With RPBE on r2SCAN geometries, we obtain for interstitial Ti in amorphous NbN (geometry-optimized from the largest cavities, site average) (remark: the same calculation in r2SCAN missed its lab check; a learned potential made the glass; some hops end in hardly any well; the glass settled further at some sites; single hops understate the barrier to diffusion) a lowest hopping barrier (single jump) of 1.32 eV and a solution energy at the transition state of the lowest-barrier hop (bulk Ti reference) of 0.19 eV.